Calculated properties

compound	symmetry	method	mean Bader charge (Ce) [e]	mean Bader charge (Zn) [e]	mean Bader charge (Tl) [e]
CeZnTl	P63/mmc	r²SCAN	1.37	-0.29	-1.08